VTiSi2 in No. 65 (using the HfTiSi2 cell parameters) was studied in DFT-LDA, where its electronic density of states near the Fermi level (within about 0.2 eV) equals 0.881 states/eV per atom.

Within rSCAN, Cu3PS4 in No. 6 is found to have an electronic density of states near the Fermi level (within about 0.4 eV) of 0.422 states/eV per atom.

Within DFT (PBEsol), Cd3Be3S5Se in No. 156 is found to have an average volume per atom of 19.7 Å^3/atom.

A sheet of In2Ga2SSe3 (-0.75% biaxial strain in its plane) was studied in DFT (PBEsol) (remark: doubtful), where its E_vac − E_CBM equals 4.16 eV.

Cd3SSe2 in I4/mmm was studied in DFT (PBEsol), where its volumetric mass density equals 6.766 g/cm3, its average nearest-neighbour interatomic distance equals 2.737 angstrom, its cell length a equals 3.935 angstrom, its c-axis length equals 16.71 angstrom and its Cd-site bond length averaged over the 6 nearest neighbours equals 2.784 angstrom.

PtSi in No. 62 (using the NiSi cell parameters) was studied in WC, where its electronic density of states near the Fermi level (within about 0.4 eV) equals 0.201 states/eV per atom.

Tl4Ga4SSe7 in Pm was studied in HSE03, where its theoretical lowest direct band-gap energy E_dir equals 0.412 eV.

YSc2GaN4 in No. 166 (ordering with R-3m symmetry, 40% of pairs unlike) was studied in DFT (PBE), where its total energy with respect to the R3m configuration with 20% unlike-atom pairs equals 6.013 meV per atom.